DFT results

- Au3TaTe4 (space group I-42m): HSE06 hybrid DFT calculated band gap E_g 0.07 eV